Simulation summary

| formula | space group | theory | computed band gap [eV] |
|---|---|---|---|
| MnPdSi | P-62m, #189 | r²SCAN+rVV10 | 0.00 |